Computed values

At the rev-vdW-DF2 level, the band of the Hf-Cl stretch of Cl bonded to Hf (one mode per cell) at the reacting site after the step HfCl4 → HfCl3* + Cl* on clean (111) surface of rhodium (cell covering 1.0 square nanometres) (remark: the product may have lower forms) shows a mean length of the stretching bonds of 2.339 Å.

According to rev-vdW-DF2, the band of the O-C stretch of CH3 bonded to O (mixed with the Hf-O stretch of O bonded to C and Hf; the higher in wavenumber of 2 such; one mode per cell) at the reacting site after the step O-Hf(OMe)3* + H2S → O-Hf(OMe)2(SH)* + MeOH (earlier: Hf(OMe)4 monomer binds at O-H and loses OMe as MeOH) on OH-terminated α-cristobalite SiO2(101) with 4.9 single Si-OH groups per nm² (cell covering 1.6 square nanometres) (remark: the product may have lower forms) has a mean length of the stretching bonds of 1.403 Å.

According to rev-vdW-DF2, the band of the Hf-F stretch of F bonded to three Hf (mixed with the skeletal bend at Hf bonded to four F and three O; skeletal bend at Hf bonded to five F and three O; 3 modes per cell) on fluorinated monoclinic HfO2(-111), with 18.3 F per nm² (cell covering 1.3 square nanometres) has a mean length of the stretching bonds of 2.225 Å.

According to rev-vdW-DF2, the band of the C-H stretch of CH3 bonded to N (mixed with the symmetric C-H stretch of CH3 bonded to Si; the higher in wavenumber of 2 such; one mode per cell) at the reacting site after the step SiMe3(NMe2) → SiMe3* + NMe2* on (2×1)-O on W(110), 0.5 ML, threefold hollow adsorption (cell covering 1.1 square nanometres) (remark: the product may have lower forms) has a mean length of the stretching bonds of 1.106 Å.

According to r2SCAN+rVV10, the band of the antisymmetric Ru-C stretch of CH bonded to two C and Ru (the lower in wavenumber of 2 such; 3 modes per cell) at the reacting site after the step RuCp2 → C10H9Ru* + H* (RuCp2 dissociates at a C-H bond of a ring) on Ru(0001)-(2×2)-O (hcp hollow, 1/4 ML) (cell covering 1.0 square nanometres) (remark: the product may have lower forms) has a mean length of the stretching bonds of 2.182 Å, a Cartesian force constant between the bond's two atoms (along the bond) of 6.2 eV/Å² and a share of the named motion in the band of 64 %.

According to r2SCAN+rVV10, the band of the antisymmetric C-H stretch of CH3 bonded to Si (the lower in wavenumber of 2 such; 2 modes per cell) at the reacting site after the step O-H* + O-SiMe2(NMe2)* → (O)2SiMe2* + HNMe2 (earlier: SiMe2(NMe2)2 binds at O-H and loses NMe2 as HNMe2) on OH-terminated α-Al2O3(0001) with 15.3 bridging OH nm⁻² (cell covering 1.4 square nanometres) (remark: the product may have lower forms) has a mean length of the stretching bonds of 1.096 Å and a Cartesian force constant between the bond's two atoms (along the bond) of 29.6 eV/Å².

At the r2SCAN+rVV10 level, the band of the antisymmetric Zr-O stretch of O bonded to Hf and three Zr (mixed with the Zr-O stretch of O bonded to Hf and two Zr; one mode per cell) at the reacting site after the step HfCl3* → HfCl2* + Cl* (earlier: HfCl4 dissociates at its bond to Cl) on bare monoclinic ZrO2(-111) (1.3 nm² cell) (remark: the product may have lower forms) shows a mean length of the stretching bonds of 2.347 Å and a Cartesian force constant between the bond's two atoms (along the bond) of 2.7 eV/Å².

According to rev-vdW-DF2, the band of the antisymmetric Hf-Cl stretch of Cl bonded to Hf (mixed with the antisymmetric In-O stretch of O bonded to Hf and three In; the higher in wavenumber of 2 such; one mode per cell) at the reacting site after the step O-H* + HfCl4 → O-HfCl3* + HCl on In2O3(111) (bixbyite, hydroxylated, 3.4 bridging OH/nm²) (cell covering 1.8 square nanometres) (remark: the product may have lower forms) has a mean length of the stretching bonds of 2.359 Å.